Simulation summary

HSE06 run on monoclinic hafnium zirconium niobium nitride (Hf₂Zr₂Nb₃N₇) (space group C2/m) finished: computed band gap = 0.0 eV
PBEsol run on La6GeSe5 (space group C2/m), (010) surface, 12.8 Å film finished: surface energy γ = 0.9 J m-2